DFT results

formula & space group & theory & bulk elastic modulus [GPa] \\
\hline
tetragonal V7Sn & No. 139 & MACE-MPA-0 (machine-learned potential) & 163 \\